Computed values

When an O vacancy with added NH near the interface of amorphous SiO2 on amorphous InGaZnO4 (model 2) (1.3 Å into the amorphous InGaZnO4 from interface 2) is calculated with TASK (remark: one site in one model; a metastable level in HSE06; the glass itself may hold the carrier; the passivant doesn't stay bonded at the defect; the defect moves or rebonds away from this site; a nearby site is lower; a lower state of another sort isn't counted; includes a wider rearrangement of the stack; an unsure charge correction; the same calculation in HSE06 missed its lab check), the transition level above valence band of amorphous InGaZnO4 (+4/+3) is 2.01 eV.